First-principles data

Mo-Ni compound MoNi [No. 123], (101) surface plane, 10.7-Å-thick slab by vdW-DF-cx → theoretical band gap 0.0 eV
vanadium tungsten silicide VWSi₄ [No. 65] by optB88-vdW → theoretical band gap 0.0 eV